When the (001) facet of Mo6W (I4/mmm, No. 139) (film thickness 11.0 Å) is calculated with HSE06, the density of states within about 0.2 eV of the Fermi energy is 0.706 states/eV per atom.